First-principles data

Formula  Symmetry  System  Functional  Acceptor ionization energy of the dopant [eV]  Distance of the deepest charge transition level from the closer band edge [eV]
spinel Al₂ZnS₄  -  P(S) center  r2SCAN, against HSE06's band edges  1.33  1.33
rhombohedral Cs₃Sb₂Cl₉  R3m, rhombohedral  S(Cl) center  r2SCAN+rVV10, against HSE06's band edges  1.56  1.56